Simulation summary

harmonic transition-state theory on optB88-vdW//rev-vdW-DF2 run on the reaction Ru(cyclo[C(CH2CH2)CHCHCHCHCH])(chd)* → Ru(chd)* + cyclo[C(CH2CH2)CHCHCHCHCH]* on Ru(10-15), chd: 1,3-cyclohexadiene (remark: the same calculation in rev-vdW-DF2 missed its lab check on barriers; no saddle, and the path may rise further) finished: log10 of the reverse rate constant in s⁻¹ at 300 °C, per site at unit coverages = 3.8
harmonic transition-state theory on rev-vdW-DF2 run on the reaction HCl* → Cl* + H* on Mo(110) precovered with 10.7 O per nm², 1.12 nm² cell (remark: this method missed its lab check on clean surfaces' barriers; the layer rearranges into a lower form than its reference; the layer has a lower arrangement that the search missed; the saddle is mainly another motion than the bond's breaking) finished: log10 of the reverse rate constant in s⁻¹ at 300 °C, per site at unit coverages = -3.3
harmonic transition-state theory on r2SCAN+rVV10//rev-vdW-DF2 run on decomposition of surface-bound SiBrCH3 to surface-bound CH3 and SiBr on silicon-terminated C54-TiSi2(111) (remark: the same calculation in rev-vdW-DF2 missed its lab check on barriers; a lower minimum than the products' lies just after the saddle) finished: log10 of the reverse rate constant in s⁻¹ at 300 °C, per site at unit coverages = 3.9
harmonic transition-state theory on optB88-vdW//rev-vdW-DF2 run on RhCl(PF3)2(ads) → Rh(PF3)2(ads) + Cl(ads) on the Rh(211) surface (remark: the same calculation in rev-vdW-DF2 missed its lab check on barriers; it probably has a faster way to split) finished: log10 of the reverse rate constant in s⁻¹ at 300 °C, per site at unit coverages = 6.6, log10 of the reactive uptake coefficient per gas-surface collision at T = 300 °C = 0.0